Simulation summary

When water attack on the Ge-H bond of the Ge(GeH3)3-H cluster (model for Ge), aided by H3PO4, in aqueous solution (reactants plus 3 explicit H2O, etchant conc. 1 M, direct non-adduct route) is calculated with PBE0-D3(BJ)/SMD//B3LYP-D4 (remark: this method missed its lab check; the change with temperature is unreliable; ωB97M-V's barriers for Ge and SiGe are far above those from measured etch rates), the log10 of the reaction rate per bond in 1/s from the Eyring equation at 80 °C with 1 M etchant is -11.0 and the log10 of the reaction rate per bond in 1/s from the Eyring equation at 160 °C with 1 M etchant is -8.5.
We ran GGA-PBEsol on a single Ir adatom on the Zr(0001) surface (remark: the same calculation in r2SCAN+rVV10 missed its lab check on metal adatoms; the adatom is metastable, as it's lower once it enters or rearranges the surface) and found that its E_ads (vs. isolated atom, negative = bound) is -9.080 eV.